At the ωB97M-V//ωB97X-D3(BJ) level, the gas-phase dissociation HfCp(OH)⁻ → HfCp + OH⁻ (remark: not checked against measurements) shows a dissociation energy D_0 of 4.24 eV.
At the HSE06 level, substitutional C on the Se site in a freestanding puckered GeSe monolayer shows a most stable charge state for E_F at midgap of 0.00 e, an upper end of the range of stable charges of 0.00 e and a lowest stable charge state of -2 e.
At the r2SCAN level, an O atom (bonded to 1 In, 1 Ga and 2 Zn; 3.05 Å from the defect) at interstitial H (charge -1; as H on metal; nearest metals In at 1.8 Å, Zn at 1.9 Å, Zn at 2.1 Å, Zn at 2.3 Å and In at 3.2 Å) in a-InGaZnO4 (cooling rate 3 K/ps) (remark: such values missed their lab check; a learned potential made the glass; usually not the lowest form at this charge; includes a lasting rearrangement of the glass) shows an electric quadrupole coupling constant C_Q of the O-17 nucleus of -3.87 MHz and an EFG tensor asymmetry of 0.88.
According to r2SCAN, the complex formed by a nitrogen dopant on an oxygen site and a hydrogen interstitial defect in zircon-type HfSiO4 (charge +2, C1 symmetry, local vibrational mode: the highest of 4, mainly a stretch of N-H) has a fractional contribution of the defect's hydrogen atom to the kinetic energy of the mode of 0.94, a fractional contribution of the defect's nitrogen atom to the kinetic energy of the mode of 0.06 and an inclination to the c axis of the motion of the hydrogen atom in the defect of 61 deg.
According to optB88-vdW//rev-vdW-DF2, SiH3SiHSiH3* → SiH3SiH* + SiH3* on Si-terminated IrSi(011) (lattice parameters b < a < c) (remark: the same calculation in rev-vdW-DF2 missed its lab check; an adsorbate has partly split) has a barrier height from the adsorbed reactant to the transition state of 0.62 eV.
At the r2SCAN+rVV10 level, the reaction AsH2* + H* → AsH* + H2(g) (elimination from an adsorbed fragment; the group's H leaves with the other site's H) at two neighbouring rebonded atoms at a step's foot (Si-AsH2 and Si-H) on otherwise H-terminated Si(001)-(2×1) with rebonded SB steps (surface supercell of 4.73 nm²) (remark: not checked against measurements; a spin crossing wasn't calculated) shows a forward activation energy of 2.09 eV.
At the PBEsol on rescaled r2SCAN geometries level, a suspended (111)-oriented film, 1.78 nm in thickness, of Ir (Fm-3m, No. 225) (8 atomic layers thick, top surface covered by an ordered nitrogen overlayer at 7.8 atoms nm⁻²) shows an electronic density of states D(E_F) per atom of the conducting material of 1.02 states/(eV atom).
According to r2SCAN+rVV10//rev-vdW-DF2, the reaction Ni(CH2CHCH2)(Cp)* + H* → Ni(CH2CHCH2)* + CpH* on Ni/Si-terminated NiSi(111) (remark: the same calculation in rev-vdW-DF2 missed its lab check; the path may rise further; the barrier may be far too high, as the path may not begin at the reactant's lowest pose; only an estimate, as no saddle converged) has an energy barrier measured from the isolated adsorbed reactants of 1.81 eV.
At the r2SCAN with spin–orbit coupling level, RhYSi (Pnma, No. 62) (r2SCAN cell and atomic positions, with c > a > b) shows a ρ₀λ product along a (constant mean free path approximation) of 29.6 ×10⁻¹⁶ Ω m², a resistivity–mean free path product for transport along b, constant-λ approximation of 15.6 ×10⁻¹⁶ Ω m², a ρλ along the c axis at constant λ of 28.0 ×10⁻¹⁶ Ω m² and a ρλ product (constant mean free path, from the direction-averaged conductivity) of 22.5 ×10⁻¹⁶ Ω m².
According to r2SCAN+rVV10, the reaction Si-O + HF → Si-F + H-O of one molecule with one Si-O bond in hybrid organosilica glass (SiCOH) with CH2 substituted for one in four bridging oxygens (simulation cell Si32C16O48H32) (after reaction at a typical 1.63 Å bond between the Si under attack (4 O neighbors) and the leaving O (2 Si neighbors, bond angle 144°)) (remark: the glass is a bond-switching model) has a Si–O distance for the scissile bond (attacked to departing atom) of 2.17 angstrom, a separation between the Si under attack and the incoming molecule's F of 1.62 angstrom, a r(F_mol···H_transferred) of 3.19 angstrom and a leaving O–transferred H separation of 0.98 angstrom.
At the ωB97M-V/SMD//B3LYP-D4 with no outer waters level, [Cu(H2O)6]²⁺ + C2H3N ⇌ [Cu(C2H3N)(H2O)5]²⁺ + H2O in water (ligand, in any protonation state: acetonitrile) (remark: this method missed its lab check; the method's mean absolute error on like measurements is 8.1 log units) shows a base-10 logarithm of the binding constant K at 25 °C of 0.1 and a standard Gibbs free energy of reaction at 25 °C of -0.4 kJ mol⁻¹.
At the PBEsol (partly with r2SCAN force constants) + T-matrix and Boltzmann transport level, a carbon dopant on an indium site in zincblende InP (+1 charge state, 1 × 10²⁰ defects per cm³, excluding phonon scattering by free carriers) (remark: the same calculation in r2SCAN missed its lab check on dopants that give free carriers; the defect's scattering is probably a little low) shows a lattice thermal conductivity κ_L at 200 K of 30.0 W m-1 K-1, a lattice thermal conductivity κ_L at 400 K of 16.8 W m-1 K-1 and a lattice thermal conductivity κ_L at 600 K of 11.5 W m-1 K-1.
According to a collision-limit estimate on PBE0-D3(BJ), the gas-phase reaction GaF3(thf) → GaF3 + THF (thf: tetrahydrofuran) (remark: not checked against measurements) has a log10(k∞,max/s⁻¹) at 200 °C of 3.3, a log10(k∞,max/s⁻¹) at 300 °C of 5.8 and a log10(k∞,max/s⁻¹) at 400 °C of 7.5.
At the r2SCAN level, cleavage fracture on a (111) plane decorated with Si_Cu substitutional defects in Cu (Fm-3m, No. 225) (Γ_Si = 4.52 nm⁻² (1 per 4 primitive 2D cells), cell charge q = 0, cleaved between atomic planes spaced by 2.06 Å) shows an unrelaxed cleavage energy at full separation of 2.799 J m⁻².
According to r2SCAN+rVV10, pseudomorphic Fe/Au(111) (3 atomic layers) has a workfunction of 4.13 eV, a shortest interfacial bond length to substrate Au of 2.68 angstrom, a QTAIM (Bader) charge per atom of the first layer of 0.35 e, a magnitude of the Hirshfeld spin population N↑ − N↓ per atom in the top layer of 3.16 μB and a surface d-band center vs. E_F, top layer of -1.27 eV.
At the r2SCAN-D4/SMD//B3LYP-D4 level, Ge-O bond breaking by HCl(aq) in GeO2 modeled as a GeF3-OGe(OH)3 cluster (explicit solvation by 3 extra waters, 1 molar etchant in preassociated form, associative channel) (remark: this method missed its lab check) shows a Gibbs energy of activation at 25 °C taken as the largest increase from the reactants or any preceding minimum of 22.0 kJ mol⁻¹ and a log10 k (Eyring, per bond, k in s⁻¹, 25 °C, 1 M preassociated etchant) of 8.9.